First-principles data

| crystal | symmetry | functional | remark | net magnetic moment [μB/atom] |
|---|---|---|---|---|
| Ta₃Mn₂S₆ | No. 20 | r2SCAN+rVV10 | the magnetic order is undecided | 0.00 |
| Be₄Mg₃Te₇ | No. 156 | r²SCAN | - | 0.00 |
| PdTa₆Po | No. 63 | r²SCAN | - | 0.00 |
| Ce3HfO8 | C2/c | r²SCAN | - | 0.00 |
| BeSiP₂ | No. 155 | HSE06 | - | 0.00 |
| Fe₅Si₂Te₂ | No. 84 | r²SCAN | - | 0.00 |
| Sn3Ta5O15 | Cm | r²SCAN | - | 0.00 |
| Co₆Fe₅Si | No. 71 | r²SCAN | - | 2.11 |